DFT results

* CaNiGeH in P4/nmm: rev-vdW-DF2 (remark: doubtful: it includes the strain energy of another functional's geometry) formation energy -0.6 eV per atom
* BaLa in P-6m2: HSE06 lowest optical phonon at the zone centre (negative if imaginary) 34.46 cm⁻¹
* cubic CaPbF6 in Fm-3m, 4 GPa: SCAN+rVV10 calculated band gap 4.8 eV
* tetragonal MgLa2SiO6 in I4/m: r2SCAN+D3(BJ)-ATM hole mass (harmonic mean over directions) 1.530 m_e